DFT results

Task: estimate the r²SCAN+DMFT at 600 K with a fixed double counting, paramagnetic result for orthorhombic ordered FeGa₀.₂₅Al₀.₇₅ (Pmmm, orthorhombic) (double counting: fixed, kelvin: 600).
Answer: PM-state E_gap (DMFT) 0.0 eV

Q: What does r2SCAN give for the tetragonal intermetallic Ta₂Mo₃ (110) surface (I4/mmm, tetragonal) (remark: on (110), next to Mo and Ta)?
A: The r2SCAN final-state (FS) energy of H₂O split into neighbouring adsorbates is -2.86 eV.

Task: estimate the RPA, on RPBE's structures result for the (10-10) surface of Pt3Bi4S2 (P31m) (sites: 2) (remark: relaxed again to a volume 13% larger than its try's).
Answer: E_ads^RPA(CO) -0.76 eV

Q: What does r2SCAN give for rhombohedral GaSiTe (R-3m, rhombohedral)?
A: The density is 4.53 g/cm^3, the ΔE vs. competing phases is 28 meV per atom and the cohesive energy per atom is 3.53 eV/atom.

Task: estimate the r2SCAN result for the neutral Vac_Ta defect in tetragonal TaWN (tantalum tungsten nitride) (P4/nmm, tetragonal).
Answer: change in net magnetic moment per vacancy 0.00 Bohr magnetons

Q: What does r2SCAN give for the Nᵢ defect in triclinic Hf₇SiO₁₆ (P1, triclinic)?
A: The binding energy of a single interstitial N atom is -4.00 eV, the excess volume of the cell with one added N atom over the pristine cell is 4.5 Å³ and the change in total magnetic moment of the cell on adding one N atom is 1 Bohr magnetons.

Q: What does r²SCAN+rVV10 give for the trigonal ordered GaSe₀.₅S₀.₅ (0001) surface (P3m1, trigonal) (remark: from the mean of two unlike faces)?
A: The EA (semi-local DFT) is 4.08 eV and the semilocal IP is 5.26 eV.

Q: What does r2SCAN give for orthorhombic intermetallic K₃Au₄ (Cmcm, orthorhombic)?
A: The E_f is -0.34 eV/atom.

Q: What does r2SCAN give for the orthorhombic ordered Hf₀.₅Ti₁.₅Si (111) surface (Fmm2, orthorhombic)?
A: The surface energy is 2.24 J/m^2.

Q: What does PBEsol give for TiPd2 (I4/mmm)?
A: The magnetic moment is 0.00 μ_B/atom.

Task: estimate the r²SCAN+rVV10 result for monoclinic Ag₂CdGeTe₃Se (Cm, monoclinic).
Answer: calculated band-gap energy 0.24 eV

Q: What does r2SCAN give for the hexagonal intermetallic Er₂Zr₃Sn₄ (10-12) surface (P6₃/mcm, hexagonal)?
A: The E_vac − EF is 3.54 eV.

Task: estimate the r2SCAN result for orthorhombic Ti₃Nb₂B₆ (titanium niobium boride) (Cmmm, orthorhombic).
Answer: γ (most stable face and termination) 2.20 J/m^2 and electron work function for the energetically most favorable surface orientation and termination 3.23 eV

Q: What does PBEsol give for orthorhombic Nd₃Cu₄Ge₄ (neodymium copper germanide) (Immm, orthorhombic)?
A: The density is 8.11 g/cm^3, the ΔE vs. competing phases is -1 meV per atom and the N(EF) is 0.22 per eV per atom.

Task: estimate the r²SCAN+rVV10 result for Hg2CdSe3 (Imm2).
Answer: cell volume per atom 28.8 Å³/atom

Task: estimate the RPA, on RPBE's structures result for the orthorhombic intermetallic GdNi₂Sn (001) surface (Pmma, orthorhombic) (sites: 1).
Answer: RPA adsorption energy of H 0.00 eV, RPA adsorption energy of N -0.09 eV and hydrogen adsorption energy minus nitrogen adsorption energy within the random-phase approximation (RPA) 0.10 eV

Task: estimate the band alignment in G0W0 (on r²SCAN's bands) result for the (10-12) face of trigonal Mg₂ZnO₃ (magnesium zinc oxide) (P-3m1, trigonal) (atoms: as cut).
Answer: E_vac − E_VBM at the G0W0 level 6.51 eV and E_vac − E_CBM (G_0W_0) 0.50 eV

Task: estimate the G0W0@r²SCAN (with r²SCAN's spin-orbit coupling added) result for monoclinic LaPSe₄ (P2₁/m, monoclinic).
Answer: calculated minimum direct band gap (G0W0+SOC) 2.41 eV and smallest vertical gap minus band gap by single-shot GW including spin-orbit effects 0.12 eV

Q: What does optB86b-vdW give for cubic ordered Ge₀.₈₇₅Si₀.₁₂₅F₄ (I-43m, cubic)?
A: The density is 2.95 g/cm^3 and the ΔE vs. competing phases is 0 meV per atom.

Task: estimate the r²SCAN+rVV10 result for γ-MgH₂ (Pbcn, orthorhombic).
Answer: E_f -0.28 eV/atom
Experiment gives MgH2 (rutile type, P42/mnm) a formation enthalpy of -74.5 kJ/mol, or -0.257 eV/atom (298 K).

Q: What does r2SCAN give for the (001) face of monoclinic Er₅S₇ (erbium sulfide) (C2/m, monoclinic)?
A: The r2SCAN E_ads(H₂, molecular) is -0.19 eV.

Q: What does HSE06 give for monoclinic Pb₂HfZrO₆ (lead hafnium zirconium oxide) (Cm, monoclinic)?
A: The calculated smallest valence-to-conduction band separation at the same k-point is 3.69 eV and the calculated Eg (with SOC) is 3.41 eV.

Task: estimate the r2SCAN result for tetragonal BaCo₂Ge₂ (barium cobalt germanide) (I4/mmm, tetragonal).
Answer: E_f -0.33 eV/atom

Task: estimate the HSE06 result for orthorhombic NaCu₃O₂ (sodium copper oxide) (Ibam, orthorhombic).
Answer: calculated smallest valence-to-conduction band separation at the same k-point 2.28 eV, density 5.20 g/cm^3 and ΔE vs. competing phases 34 meV per atom